Simulation summary

When the (100) tetragonal double perovskite barium yttrium tantalate surface (film 11.8 angstroms in thickness) is calculated with MS1, the electron affinity is 1.76 eV.

When the (010) VTiO4 surface (space group No. 11) (film 5.5 angstroms in thickness) is calculated with DFT (PBEsol), the electron affinity is 4.85 eV.

We ran DFT (LDA) on the (001) IrPTe surface (space group No. 14) (film 12.1 angstroms in thickness) and found that its electron affinity is 4.87 eV.

When a two-dimensional crystal of Pt3TeS4Se (space group No. 146) (1L) is calculated with DFT (LDA) (remark: doubtful), the electron affinity is 4.21 eV.

We ran HSE12 on a (10-11)-oriented surface of lanthanum yttriate (LaYO3) (space group No. 191) (film 12.1 angstroms in thickness) and found that its electron affinity is 1.08 eV.

We ran HSE06+D3 on a two-dimensional crystal of SbAsO3 (space group No. 14) (1L) and found that its electron affinity is 1.47 eV.

When a film, in (10-11) orientation, of silicon(IV) oxide (SiO2) (about 14 Å thick, with sulfur in place of the outermost oxygen) is calculated with DFT (PBEsol), the electron affinity is 5.22 eV.

We ran HISS on a (001)-oriented surface of rubidium triiodide (RbI3) (space group No. 62) (film 14.7 angstroms in thickness) and found that its electron affinity is 3.78 eV.